Computed values

At the r2SCAN meta-GGA level, Sr2ZnCd3Al2Si2 (space group C2) shows a mean Sr–neighbor distance (16 nearest neighbors) of 3.487 angstrom.

According to DFT (PBEsol), orthorhombic Ag2 Ba1 Cd4 Sr1 Zn2 (space group #38) has a mean Sr–neighbor distance (16 nearest neighbors) of 3.568 angstrom.